Crystal  System  Method  Remark  Core-level C 1s binding-energy shift (relative to C bonded to 3 H and O in gaseous SiPh(OMe)3) [eV]
amorphous SiO2 surface with OH at an areal density of 4.1 nm⁻²  C atom (in C8H11O2Si; bonded to 3 H and O; one of 2 alike) of the adsorbed product of the step O-H* + SiPh(OMe)3 → O-SiPh(OMe)2* + MeOH, coverage 0.69 per nm²  HSE06 ΔSCF on r2SCAN+rVV10 geometries  not checked against measurements; one small patch, and a learned potential made the glass; the surface is metastable, as it has a lower form; the product may have lower forms  0.26